Simulation summary

Compound  Space group  Case  Theory  Remark  Result
Ge₁₂Si₃Sn  P3m1  biaxially strained by +1.5% in the (0001) plane  GGA-PBEsol  -  lowest zone-centre optic mode frequency (negative when imaginary) 31.38 cm-1
BaCuFP  P4/nmm  -  r²SCAN  -  lowest zone-centre optic mode frequency (negative when imaginary) 73.04 cm-1
Ba₄C₂CuLiO₁₀  I4̄2m  uniaxially strained by -0.75% along [100]  PET-OMAD-S+D3(BJ) (machine-learned potential)  -  lowest zone-centre optic mode frequency (negative when imaginary) 68.46 cm-1
AlBrH  Immm  in the TlHBr lattice  GGA-PBEsol  -  lowest zone-centre optic mode frequency (negative when imaginary) -160.4 cm-1; average electronic part of the relative permittivity 4.737; direction-averaged n(0) 2.176
O₆Ra₂SbY  Fm3̄m  -  BEEF-vdW  -  lowest zone-centre optic mode frequency (negative when imaginary) 86.31 cm-1
iron cobalt aluminum carbide FeCo₂AlC  P4/mmm  +2% (100) biaxial strain, out-of-plane dimension fixed  r²SCAN  -  lowest zone-centre optic mode frequency (negative when imaginary) 86.47 cm-1
BaSrCuGe  R3m  -  PET-MAD-S 1.6 (machine-learned potential)  -  lowest zone-centre optic mode frequency (negative when imaginary) 68.90 cm-1
AsBaGeRh₂  I4mm  biaxially strained by +1.5% in the (001) plane  HSE  -  lowest zone-centre optic mode frequency (negative when imaginary) 78.73 cm-1
AsI₅Pb₄  C2/m  -  GGA-PBEsol  -  lowest zone-centre optic mode frequency (negative when imaginary) 22.36 cm-1
Ba-Au-Zn compound Ba₄AuZn  P4/mmm  in the Ba₄CuZn lattice  GGA-PBEsol  -  lowest zone-centre optic mode frequency (negative when imaginary) 21.83 cm-1
At₂HSc  P6₃/mmc  -  PET-MAD-S 1.6+D3(BJ) (machine-learned potential)  -  lowest zone-centre optic mode frequency (negative when imaginary) 16.27 cm-1
Ba-Pd compound BaPd  R3̄m  -  HSE  doubtful  lowest zone-centre optic mode frequency (negative when imaginary) 46.68 cm-1